Calculated properties

a-InGaZnO4, In atom (bonded to 6 O; 3.23 Å from the defect) at an O vacancy holding one H (charge -1; as H on metal; the missing O was bonded to 2 Ga and 1 Zn; nearest metals In at 2.0 Å, In at 2.1 Å, In at 2.4 Å, Ga at 2.8 Å and Ga at 3.5 Å) by r²SCAN (remark: such values missed their lab check, which had only other elements; a learned potential made the glass; it may ionize in a larger cell; metals trap two of the electrons, and in HSE06 such forms are almost never as stable as charge +1) => C_Q(¹¹⁵In) 169 MHz, asymmetry parameter η of the electric field gradient tensor 0.72